Simulation summary

## Ba2Sc2Bi2S (I4/mmm), (101) surface, ending in ScS over Ba
r2SCAN+rVV10 results
work function: 2.6 eV

## Y4PtGa3 (Imm2), (011) surface, ending in Y over Pt
r2SCAN results
work function: 2.8 eV

## (001) monoclinic CuGe₂As₃ surface (No. 9), CuGe₂ termination above 3 As
r2SCAN results
work function: 4.6 eV

## (100) tetragonal U₂Ir₂Sn surface (No. 127), Ir termination above U
r2SCAN results
work function: 3.9 eV